formula  symmetry  system  theory  remark  specific surface energy [J m⁻²]
Ca3Pd2Ga9(130) slab  Immm  -  r²SCAN+rVV10  -  1.2
Sn15SiH64(011) slab  P1  -  r²SCAN+rVV10  -  0.1
La8V7WO32(011) slab  P1  -  PBEsol  may be polar  0.5
brannerite-type MgV2O6(11-2) slab  -  -  r²SCAN+rVV10  -  1.1
Ag16Cd8GeSi7S32(010) slab  Cm  -  r2SCAN  perhaps lowered by a distortion  0.5
Ba2Ta5O9  P4/mmm  (201) surface  r2SCAN  -  1.5
Pd3CuGa(100) slab  Cmcm  -  r2SCAN  -  1.5
InGa7As8  F-43m  (110) surface  r2SCAN  -  0.7
Ti4O5(130) slab  I4/m  -  PBEsol  -  1.1
SrPb3S4(100) slab  Cmmm  -  r²SCAN+rVV10  -  0.4
Sc5Si4  Pnma  (301) surface  PBEsol  -  1.5
cubic ZrB(211) slab  -  -  r2SCAN  -  1.5
BiCu2O4(211) slab  I4_1/a  -  r2SCAN  may be polar  0.8
FeNi4(010) slab  Cmmm  -  r2SCAN  -  2.5
Ta4NbGe3(211) slab  I4/mcm  -  r2SCAN  -  2.3
ZnTaO3(121) slab  P-1  a different cut  r2SCAN  -  0.6
NaTl3Se4(310) slab  P4/mcc  -  r2SCAN  -  0.3
TiNi27Si26  Pm-3m  (110) surface, no spin  r2SCAN  -  0.6
HgZn3Se4(103) slab  I-42m  -  r²SCAN+rVV10  -  0.6
CaMgPd(112) slab  Pnma  -  r²SCAN+rVV10  -  1.0
KGe3Te4  Cmmm  (221) surface  r²SCAN+rVV10  perhaps lowered by a distortion  0.2
Rh3Sn7(110) slab  Im-3m  -  r2SCAN  -  0.7
Ge2Te3  C2/m  (001) surface  r²SCAN+rVV10  -  0.1
fresnoite (Ba2TiSi2O8)  -  (101) facet  r2SCAN  may be polar  1.2